First-principles data

Calculations on gaseous Cu(O2CH) (name: (formato)copper) with ωB97M-V//ωB97X-D3(BJ) (remark: not checked against measurements) yield a vertical EA of 0.83 eV, an adiabatic electron affinity (AEA) for forming the rearranged anion of 1.13 eV and a vertical detachment energy of the rearranged negative ion of 1.55 eV.